First-principles data

We ran r2SCAN+rVV10 on a (110) superlattice composed of the perovskites SrTiO3 and LaAlO3 (alternating layers 1 and 1 cation planes thick, mechanically free) (remark: not checked against measurements) and found that its ΔE vs. 0.5 SrTiO3 (perovskite) + 0.5 LaAlO3 (perovskite) is 76.3 meV per formula unit.